{"formula": "orthorhombic Mg₂SnS₄", "sg": "Cmc2₁", "xc": "MACE-MPA-0 (machine-learned potential)", "bulk modulus K [GPa]": 47}
{"formula": "tetragonal In₂Ga₂PSb₃", "sg": "P-4m2", "xc": "N12", "bulk modulus K [GPa]": 51}
{"formula": "orthorhombic TiWMoCo₅", "sg": "Amm2", "xc": "GGA-PBEsol", "bulk modulus K [GPa]": 258}
{"formula": "tetragonal Cr₂MoCu₁₂", "sg": "I4/m", "xc": "PET-OMat-S (machine-learned potential)", "bulk modulus K [GPa]": 133}
{"formula": "tetragonal ScTa₄Fe₅", "sg": "P4/mmm", "xc": "MACE-MPA-0 (machine-learned potential)", "bulk modulus K [GPa]": 179}
{"formula": "trigonal Sc₃Pd₂Cu", "sg": "P-3m1", "xc": "MACE-MPA-0 (machine-learned potential)", "bulk modulus K [GPa]": 89}
{"formula": "orthorhombic Cr₃Pt₁₃", "sg": "Amm2", "xc": "PET-OMat-S (machine-learned potential)", "remark": "not the ground state", "bulk modulus K [GPa]": 206}
{"formula": "Hg5STe4", "sg": "Imm2", "xc": "GGA-PBEsol", "bulk modulus K [GPa]": 44}
{"formula": "Al6N5As", "sg": "R3", "xc": "SevenNet-l3i5 (machine-learned potential)", "bulk modulus K [GPa]": 159}
{"formula": "NbZn2Al", "sg": "P4/mmm", "xc": "GGA-PBEsol", "bulk modulus K [GPa]": 139}
{"formula": "trigonal HgCdSSe", "sg": "P3m1", "xc": "Stillinger-Weber (force field)", "bulk modulus K [GPa]": 60}
{"formula": "tetragonal LuHfIn", "sg": "P4/nmm", "xc": "MACE-MPA-0 (machine-learned potential)", "bulk modulus K [GPa]": 82}